Q: What does DD-PBE0 on HSE06 geometries give for a Mg dopant on a Si site in 4H-CSi (P63mc, no. 186) (4H polytype, charge -1, spin 1/2, on the quasi-cubic site of Si, about Cs symmetry, nucleus: Si with 4 C at 1.85 to 1.89 Å, 1.85 Å from the atom with the most spin, mean of 2 alike) (remark: the isotropic part lacks core polarization)?
A: The isotropic HFCC of ²⁹Si is 24.4 MHz and the ²⁹Si anisotropic hyperfine parameter b (with A∥ = a + 2b) is 0.55 MHz.

Q: What does HSE give for a substitutional N dopant next to a substitutional Sn dopant in diamond cubic Si (charge 0, spin 1/2, about C3v symmetry, nucleus: Si with 3 Si at 2.33 to 2.34 Å and 1 Sn at 2.54 Å, 2.54 Å from the atom with the most spin, mean of 3 alike) (remark: the isotropic part lacks core polarization)?
A: The isotropic HFCC of ²⁹Si is -3.16 MHz and the ²⁹Si anisotropic hyperfine parameter b (with A∥ = a + 2b) is -3.06 MHz.

Q: What does PBEsol on HSE06 geometries give for a N vacancy defect in beta-N4Si3 (charge 0, spin 1/2, on the N site with 3 Si at a mean 1.73 Å, about Cs symmetry, nucleus: Si with 3 N at 1.76 to 1.80 Å, 3.02 Å from the atom with the most spin) (remark: the isotropic part lacks core polarization)?
A: The isotropic HFCC of ²⁹Si is -169 MHz and the ²⁹Si anisotropic hyperfine parameter b (with A∥ = a + 2b) is -10.3 MHz.

Task: estimate the DD-PBE0 on HSE06 geometries result for a Si interstitial in low quartz (O2Si) (charge +1, spin 1/2, about C1 symmetry, nucleus: Si with 2 O at 1.61 to 1.85 Å and 1 Si at 2.30 Å, part of the defect and with the most spin) (remark: the state is in doubt; the isotropic part lacks core polarization).
Answer: isotropic HFCC of ²⁹Si -705 MHz and ²⁹Si anisotropic hyperfine parameter b (with A∥ = a + 2b) -76.4 MHz